First-principles data

| formula | symmetry | method | result |
|---|---|---|---|
| LiCaN | Cmcm | r2SCAN meta-GGA | theoretical smallest valence-to-conduction band separation at the same k-point 1.03 eV |
| Ge2ON2 | Cmc21 | r2SCANh | theoretical smallest valence-to-conduction band separation at the same k-point 4.42 eV; ρ_calc 4.58 g/cm^3; formation energy with respect to competing phases 4 meV/atom |
| Be2B2O5 | Ima2 | HSE06 hybrid DFT | theoretical smallest valence-to-conduction band separation at the same k-point 7.14 eV |
| AlNiNaO4 | P2/m | HSE06 hybrid DFT | theoretical smallest valence-to-conduction band separation at the same k-point 2.56 eV |
| NbBr2Cl2 | Immm | HSE06 hybrid DFT | theoretical smallest valence-to-conduction band separation at the same k-point 2.05 eV |
| 1T-ZrS2 | P-3m1 | DFT (PBE) | theoretical smallest valence-to-conduction band separation at the same k-point 1.69 eV |
| Zn3AgTlTe5 | P1 | HSE06 hybrid DFT | theoretical smallest valence-to-conduction band separation at the same k-point 1.06 eV |
| RbHgAuI6 | I-4m2 | HSEsol | theoretical smallest valence-to-conduction band separation at the same k-point 1.53 eV; ρ_calc 4.74 g/cm^3; formation energy with respect to competing phases 81 meV/atom |
| Sn2AuCs3O3 | P-3m1 | HSE06 hybrid DFT | theoretical smallest valence-to-conduction band separation at the same k-point 1.75 eV |
| AlScTlF7 | Pm | HSE06 hybrid DFT | theoretical smallest valence-to-conduction band separation at the same k-point 5.64 eV |
| MgLi2Cl4 | I-42m | HSE06 hybrid DFT | theoretical smallest valence-to-conduction band separation at the same k-point 7.01 eV |
| CoCs2O3 | C2/m | r2SCAN+U | theoretical smallest valence-to-conduction band separation at the same k-point 1.24 eV |